Calculated properties

formula; system; method; remark; O K-edge absorption threshold (taken at a cross-section of 0.25 Mb) [eV]; center of mass of the O K-edge XAS spectrum between 528 and 548 eV [eV]; E_peak (O K-edge XAS, peak 1 of 4) [eV]; O K-edge absorption peak energy (2nd of 4 peaks) [eV]; energy of the 3rd of 4 absorption maxima at the oxygen K edge [eV]; photon energy of the 4th of 4 absorption maxima at the oxygen K edge [eV]
amorphous In-Ga-Zn oxide (In:Ga:Zn = 2:1:1); O atom (neighbours Zn at 1.90 Å (which has 4 O), Ga at 1.97 Å (5 O), In at 2.05 Å (6 O)), defect-free, quenched sample 3, 1 eV broadening, energy scale calibrated to ZnO's measured peak; r²SCAN with half a core hole; "such values missed their lab check; a learned potential made the glass"; 531.46; 538.81; 534.6; 537.4; 541.2; 544.2